First-principles data

crystal; space group; system; theory; calculated band gap [eV]
rhombohedral intermetallic TiW2Mo4Al; R-3m; R-3m atomic arrangement with 50% mixed pairs; vdW-DF-cx; 0.00
orthorhombic GaIn5As3Sb3; Pmm2; -; PBEsol; 0.00